Sr₂BiVO₆ (space group Cmc2₁)
functional: r²SCAN+U
ρ: 5.33 g/cm³
signed distance to the hull of all other phases (positive above): -2 meV atom⁻¹

stannite-type CuZn₂GaSe₄, temperature: 300
functional: DFT-PBEsol
lattice thermal conductivity κl parallel to c at T = 300 K from Boltzmann transport calculations with the PBEsol functional: 11.02 W m⁻¹ K⁻¹

Mg₄ZnSe₅ (space group Cmc2₁)
functional: hybrid DFT (HSE06)
calculated VBM–CBM gap: 3.30 eV

MgTaN2 (space group I41/amd)
functional: r²SCAN, quasi-harmonic to first order
average linear CTE at 300 K (r2SCAN): 8.5 ppm/°C
linear thermal expansivity α averaged from 300 K to 1000 K using the r2SCAN meta-GGA: 10.03 ppm/°C
average Grüneisen parameter at 300 K (r2SCAN): 2.12
thermal pressure coefficient αK_T at 300 K calculated with r²SCAN: 6.38 MPa/K

La5Bi4Te (space group Immm)
functional: r²SCAN+rVV10, from the Fermi surface
⟨ħω_p⟩: 2.62 eV

MgB₂O₄ (space group C2/c)
functional: DFT (r2SCAN)
clamped-ion permittivity ε∞ computed with the r2SCAN functional: 2.86

Y₄AuTe₃ (space group Pm3̄m)
functional: r²SCAN+rVV10
formation energy from the elements: -1.33 eV/atom

zinc-blende ZnS (space group F4̄3m), temperature: 300, grain: 1
functional: DFT (r2SCAN)
lattice thermal conductivity along the most conductive direction at 300 K (BTE, r2SCAN): 36.06 W m⁻¹ K⁻¹
Tr(κL)/3 of the isotopically pure material at 300 K (BTE, r2SCAN functional): 40.62 W m⁻¹ K⁻¹
4-phonon to total scattering rate ratio for heat-carrying modes (phonon BTE, r2SCAN, 300 K): 18.7 %
mean free path above which phonons carry half of the heat at 300 K (Boltzmann transport, r²SCAN): 289.7 nm
lattice thermal conductivity κa at 300 K from r2SCAN BTE calculations: 36.06 W m⁻¹ K⁻¹
κ_lat,b (300 K, BTE, r2SCAN): 36.06 W m⁻¹ K⁻¹
lab value: thermal conductivity = 27 W/(m K) (m-ZnS grade)

kuksite (Pb₃Zn₃(TeO₆)(PO₄)₂)
functional: hybrid DFT (HSE06)
formation energy from the elements: -1.72 eV/atom

ErIrGe₂ (space group Immm)
functional: DFT (r2SCAN)
Δω = ω(compressed) − ω0 of the highest Raman-active mode at 1% linear compression: 19.6 cm^-1

Ni₃InSnSe₂ (space group R3̄m), wavelength: 633, thickness: 10
functional: DFT-PBEsol
CIELAB a* − b*: -4.5

RbReO4 (space group I41/a), (123) surface
functional: r²SCAN+rVV10
E_surf: 0.34 J/m²

CoV₂S₄ (space group C2/m)
functional: DFT (r2SCAN)
formation energy from the elements: -1.02 eV/atom

(210) MgCdZn₂O₄ surface (space group Pmn2₁)
functional: DFT (r2SCAN)
E_surf: 1.11 J/m²

Ag2MgSiS4 (space group I-42m)
functional: r²SCAN+rVV10
remark: without LO-TO splitting
ω_max(Γ): 510 cm^-1

AlSiCN (space group Pmn2₁)
functional: optB86b-vdW
ρ: 3.20 g/cm³
signed distance to the hull of all other phases (positive above): 52 meV atom⁻¹